Simulation summary

| Formula | Space group | Method | Result |
|---|---|---|---|
| Cd2CaP2 | P-3m1 | DFT (r2SCAN) | bulk modulus B0 62 GPa |
| perfluoropentacene | C2/m | HSE06+D3 | total magnetic moment per atom 0.00 μB per atom |